First-principles data

crystal; case; functional; remark; core-level Ge 3d5/2 binding energy (from the vacuum level of the adsorbate-free surface, calibrated to one measured line) [eV]; core-level Ge 3d5/2 binding-energy shift (relative to the substrate's own line) [eV]
bare Ge(100), with buckled dimers (p(2×2)); "surface Ge atom (bonded to 3 Ge, and to O of the adsorbate; 0.6 Å below the adsorbate-free surface's top heavy atom; one of 2 alike) beside intact adsorbed O3, coverage 0.78 per nm²"; HSE06 ΔSCF on r2SCAN+rVV10 geometries; "a 3p hole stands in for the 3d one; at best metastable, as a reacted form is lower"; 34.04; 0.22